{"formula": "bare Ru(0001)", "case": "surface Ru atom (bonded to 9 Ru, and to O of the adsorbate; level with the adsorbate-free surface's top heavy atom) beside reacted HCOOH (split into CHO2 (on Ru) and H (on Ru)), coverage 0.99 per nm²", "xc": "RPBE ΔSCF on r²SCAN+rVV10 geometries", "remark": "other products may be lower", "ruthenium 3d5/2 electron binding energy below the Fermi level after calibration against a single experimental peak [eV]": 279.85, "Ru 3d5/2 relative binding energy (substrate line set to zero) [eV]": -0.15}